Computed values

crystal	symmetry	functional	mean atomic volume [Å3/atom]
LuCuTe2	R-3m	r2SCAN+rVV10	25.4